Calculated properties

| Crystal | Space group | Case | Functional | Ionization energy [eV] |
|---|---|---|---|---|
| HfSnS4 | Imma | (110) surface, 10.4 Å film | DFT-LDA | 6.3 |
| zirconium tin sulfide ZrSnS4 | P2/m, no. 10 | freestanding sheet, 2-layer stack | r2SCAN+rVV10 | 6.9 |
| BeGeAs2(11-20) surface | R3m, no. 160 | 3.8-Å-thick slab | RPBE | 5.2 |
| monoclinic Ga2S3 | Cc | (010) surface, 9.8 Å film | HSE06@PBE | 6.9 |